Simulation summary

At the PBE level, TaNbN2 (space group P3m1) shows a density of states within about 0.2 eV of the Fermi level of 0.253 states/eV per atom and a mean Fermi velocity of 3.576 10⁵ m/s. According to PBE, InGaNSb (space group R3m) (+2.4% biaxial strain in the (10-10) plane, other dimensions held) has a density of states within about 0.2 eV of the Fermi level of 0.263 states/eV per atom and a mean in-plane stress, positive in tension of 2.913 GPa.